Computed values

crystal & functional & calculated electronic band gap [eV] & measured \\
\hline
α-PbO2-type MgF$_{2}$ & HSE06 & 9.66 & MgF2 (P42/mnm): band gap = 12.0 eV \\